{"formula": "Nb₂Cu(101) slab", "sg": "I4/mcm", "case": "t_film = 5.7 Å", "xc": "DFT (r2SCAN)", "mean distance to the closest neighbouring atom [Å]": 2.550, "height difference between the highest and lowest nuclei in the film [Å]": 4.047, "separation of the closest pair of atoms [Å]": 2.488}
{"formula": "Pb7S3Se4", "sg": "Cm", "xc": "DFT (r2SCAN)", "length of lattice vector a [Å]": 7.453, "unit cell dimension b [Å]": 4.306, "unit-cell parameter c [Å]": 24.75}
{"formula": "chalcopyrite CuGaTe2", "sg": "I-42d", "case": "Pt substituting for Ga, 1 in 8", "xc": "r2SCAN+SOC", "remark": "doubtful: it includes the strain energy of another functional's geometry", "energy of substitution [eV]": 1.3}
{"formula": "In₁₀N₂As₅PSb₂", "sg": "Pm", "xc": "DFT (r2SCAN)", "remark": "doubtful: it includes the strain energy of another functional's geometry", "formation enthalpy [eV/atom]": -0.1}